Computed values

Calculations on ferroelectric orthorhombic (Pca2_1) Hf$_{0.5}$Zr$_{0.5}$O$_{2}$(001) sandwiched between short-circuited Si-terminated CoSi$_{2}$(001) electrodes (8 cation planes thick, ordered alloy, fluorite-type CoSi2 strained to fit the film, abrupt single-domain model, polarization counted from cubic fluorite, with 1/2 O removed and 1/2 N added for each outermost cation at its top interface, polarized toward the top interface, planes counted from the interface that the polarization points away from) with r2SCAN+rVV10 (remark: not checked against measurements; the electrode is strained by up to 5.1%) yield a DOS at the Fermi level in cation layer 7 of 0.0038 per eV per cation and a DOS at the Fermi level in cation layer 8 of 0.090 per eV per cation.
With LAK with a full core hole on r2SCAN geometries, we obtain for an O atom (neighbours Ga at 1.82 Å (which has 4 O), In at 2.07 Å (5 O), In at 2.17 Å (5 O)) in In-Ga-Zn oxide (amorphous, 2:1:1 metal atomic ratio) (defect-free, melt-quenched sample 5, broadened by 1 eV, energy scale aligned to the experimental peak of ZnO) (remark: not checked against measurements; a learned potential made the glass) an oxygen K-edge photoabsorption cross section at peak 1 of 2 of 1.12 Mb and an absolute height of the 2nd of 2 peaks in the oxygen K-edge absorption spectrum of 0.41 Mb.
With PBE0-D3(BJ)/SMD//B3LYP-D4, we obtain for HF$_{2}$⁻-mediated Si–N bond breaking in the SiF$_{3}$-NHSi(NH$_{2}$)$_{3}$ cluster model of silicon nitride in water (plus 3 explicit H2O, etchant conc. 1 M, proceeding associatively) (remark: this method missed its lab check) a ΔG(INT3, adduct) vs. separated reactants at 25 °C of -77.8 kJ mol⁻¹, a free energy of the Si–N bond-breaking transition state TS4 relative to the isolated reactants at 25 °C of -41.1 kJ mol⁻¹ and a G(product complex) − G(separated reactants) at 25 °C of -69.8 kJ mol⁻¹.
With PBEsol ΔSCF on HSE06 geometries, we obtain for an O atom (bonded to 1 Ga at 1.82 Å and 2 Zn at 2.00 to 2.05 Å; 2.6 Å from the defect's centre; 6.8 Å into the amorphous InGaZnO4 from the interface) at W on Ga's site with added H (charge +3; spin moment 1 μB; 6.8 Å into the amorphous InGaZnO4 from the interface) in a stack of amorphous SiO2 on amorphous InGaZnO4 (remark: atoms' shifts narrowly missed their lab check; one small model of the interface; the mean of any spin-split line; includes a wider rearrangement of the stack; an unsure alignment) a ΔBE(O 1s) vs. the interior mean of defect-free amorphous InGaZnO$_{4}$ of 0.81 eV.
Calculations on a gain peak (mostly the antisymmetric C-H stretch of CH3 bonded to Si) in the infrared difference spectrum (after less before, reacting groups only, field normal to the surface, 20 cm-1 line width) of the step O-H* + SiMe3(NMe2) → O-SiMe3* + HNMe2 on α-quartz SiO2(0001) with 9.7 geminal silanols per nm² (1.4 nm² cell) with r2SCAN+rVV10 (remark: such values missed their lab check in r2SCAN+rVV10; the product may have lower forms) yield a harmonic vibrational wavenumber ν̃ of 3097 1/cm.
With PBEsol + Kubo-Greenwood, we obtain for amorphous Mo60Si15C25 (melt-quenched, atoms at rest) (remark: the same calculation in r2SCAN missed its lab check on glasses; some light atoms bonded to each other; a learned potential made the glass) a ρ$_{0}$ of 156 μΩ-cm.
Calculations on an In atom (bonded to 5 O; 3.70 Å from the defect) at interstitial H (charge -1; as H on metal; nearest metals In at 1.8 Å, In at 2.0 Å, Zn at 2.9 Å, Zn at 3.1 Å and In at 3.4 Å) in amorphous In-Zn oxide (In:Zn = 2:1) with DFT-r2SCAN (remark: not checked against measurements; a learned potential made the glass; usually not the lowest form at this charge; without the cell's charged background, about 0.2 eV higher per unit of positive charge; with the core hole its sign may differ) yield an In 1s binding energy shift in the initial-state approximation, relative to the In mean in the pristine film of 0.15 eV and a change in the atom's initial-state In 1s binding energy on introducing the defect of -0.02 eV.
With LAK on r2SCAN geometries, we obtain for a Ga atom (bonded to 4 O; 2.73 Å from the defect) at an O vacancy (charge +2; the missing O was bonded to 2 In and 1 Ga; nearest metals Ga at 2.0 Å, In at 2.3 Å, In at 2.5 Å, Ga at 2.7 Å and In at 3.0 Å) in amorphous In-Ga mixed oxide with a molar In-to-Ga ratio of 2:1 (remark: such values missed their lab check; a learned potential made the glass) a NQCC C_Q for Ga-71 of 26.4 MHz.